When La3InGe (110) (No. 69) (5.8 Å thick film) is calculated with r2SCAN, the N(E) within ~0.2 eV of E_F is 1.035 states/eV per atom.